DFT results

At the LDA level, ordered W0.5Mo0.5Se0.125S0.125Te1.75 (P1) (remark: doubtful: it includes the strain energy of another functional's geometry) shows an energy of mixing ΔE_mix (reference states: W2Mo2SeTe7 and W2Mo2STe7, both in space group Cm) of -0.372 meV atom⁻¹.